Crystal & Symmetry & Case & Functional & Migration barrier for Be by vacancies [eV] \\
\hline
WBe2C2 & P6_3/mmc & ion: Be, by: vacancy, directions: 1 & r²SCAN (on a learned potential's structures, which DFT didn't relax again where its forces were small, with any size correction from that potential's own relaxations) & 0.84 \\